When half-Heusler LaPdBi (at 300 K) is calculated with r2SCAN+rVV10, the cutoff frequency for 50% of the phonon heat transport in 100 nm grains is 58 1/cm and the cutoff frequency for 90% of the phonon heat transport in 100 nm grains is 92 1/cm.
We ran r2SCAN + spin-orbit coupling on hole-type charge carriers in indium fluoride (Pm-3m) and found that its Seebeck coefficient (1e+18 cm⁻³ doping, 600 K) is 906 uV/K, its Seebeck coefficient (1e+19 cm⁻³ doping, 600 K) is 708 uV/K, its Seebeck coefficient (1e+20 cm⁻³ doping, 600 K) is 509 uV/K and its Seebeck coefficient (1e+21 cm⁻³ doping, 600 K) is 311 uV/K.